Simulation summary

| compound | case | method | remark | result |
|---|---|---|---|---|
| bare NiAl(110) | surface Ni atom (bonded to 6 Al and 4 Ni, and to F of the adsorbate; 0.2 Å below the adsorbate-free surface's top heavy atom; one of 2 alike) beside reacted SF4 (split into S (on Al and Ni), 2 × F (on Al and Ni) and 2 × F (on Al)), coverage 1.08 per nm² | r2SCAN ΔSCF on r2SCAN+rVV10 geometries | its lab check passed, but had no case like this; other products may be lower | core-level Ni 2p3/2 binding energy (from the Fermi level, calibrated to one measured line) 852.29 eV; core-level Ni 2p3/2 binding-energy shift (relative to the substrate's own line) -0.58 eV; initial-state part of the Ni 2p3/2 shift (relative to the substrate's own line) -0.53 eV; final-state (screening) part of the Ni 2p3/2 shift (relative to the substrate's own line) -0.05 eV |
| clean NiSi(010) (Pnma setting, b the shortest axis) | surface Ni atom (bonded to 4 Si, and to Se of the adsorbate; 0.1 Å above the adsorbate-free surface's top heavy atom) beside reacted H2Se (split into Se (on Ni and Si) and 2 × H (on Si)), coverage 0.89 × 10¹⁴ cm⁻² | PBEsol ΔSCF on r2SCAN+rVV10 geometries | its lab check passed, but had no case like this; the thin slab distorts; the surface is metastable, as it has a lower form; its calibration, in a metal, may not carry over; other products may be lower | core-level Ni 2p3/2 binding energy (from the Fermi level, calibrated to one measured line) 852.96 eV |
| clean Ni(100) surface | surface Ni atom (bonded to 12 Ni; 1.7 Å below the surface's top heavy atom; one of 16 alike) | r2SCAN ΔSCF on r2SCAN+rVV10 geometries | its calibration, in a metal, may not carry over; about the mean of a spin-split line | core-level Ni 2p3/2 binding energy (from the Fermi level, calibrated to one measured line) 852.12 eV |
| hydrogen-passivated Si(100)-2×1 surface with a single H on every dimer atom | Ni atom (in C10H10Ni; bonded to 8 C) of reacted NiCp2 (inserted into a surface Si-Si bond), coverage 0.85 × 10¹⁴ cm⁻² | HSE06 ΔSCF on r2SCAN+rVV10 geometries | its lab check passed, but had no case like this; its calibration, in a metal, may not carry over; other products may be lower; less sure for a transition metal in a compound | core-level Ni 2p3/2 binding energy (from the vacuum level of the adsorbate-free surface, calibrated to one measured line) 858.69 eV |